Calculated properties

HfSnO4 (P21/m), (010) surface, 7.0 Å film | PBE0@PBE | calculated band-gap energy: 5.21 eV
C15 Pt2Y | PBE (remark: doubtful) | density of states N(E) averaged over approximately E_F ± 0.4 eV: 0.587 states/eV per atom
InGa2AsSb2 (P3m1) | PBE | atomic volume: 30.0 Å³ per atom
ordered In0.5Ga0.5As0.75Sb0.25 (R3m) | LDA (remark: doubtful) | density of states N(E) averaged over approximately E_F ± 0.4 eV: 0.047 states/eV per atom
Hf2ZrSSe5 (Cm), sheet, 1 layer | HSE06@PBE | calculated smallest valence-to-conduction band gap at the same k-point: 1.697 eV
CoNiAl2 (P4/mmm) | PBEsol | atomic volume: 11.5 Å³ per atom
BiSbSe3 (C2/m), 2D slab, 1-layer slab | PBE+D3(BJ) | ⟨d_NN⟩: 2.686 angstrom | thickness d from the bottommost to the topmost atom: 6.925 angstrom | a: 3.969 angstrom | lattice parameter b: 14.43 angstrom
rhombohedral BiFeO3 (R3c), neutral Fe-on-Bi antisite, 30-atom cell | PBEsol | total spin magnetic moment of the cell: 4.995 μ_B | largest local magnetic moment (spin contribution): 3.838 μ_B